First-principles data

Q: What does r2SCAN give for Cd3HgTe4 (space group Fmm2, No. 42) (ε = +1.5% along [110], all other strain components zero)?
A: The me* is 0.06 m_e.

Task: estimate the HSE06 result for Ba3NiRu2Ir3As6 (space group F222, No. 22) ((100) in-plane biaxial strain of -1.2%).
Answer: electronic density of states near the Fermi level (within about 0.4 eV) 0.423 states/eV per atom, strain-induced change in total energy 3.386 meV atom⁻¹ and average of the two in-plane principal stresses (tension taken as positive) -2.214 GPa

Q: What does HSE06 give for Ba2SrCl6 (space group P-62m, No. 189)?
A: The formation energy is -2.70 eV atom⁻¹.

Task: estimate the GW (G0W0@HSE06) result for NaIn3Sb2Te2 (space group P-4m2, No. 115) (same cell size and shape as AgIn3Sb2Te2).
Answer: calculated lowest direct band-gap energy E_dir 1.351 eV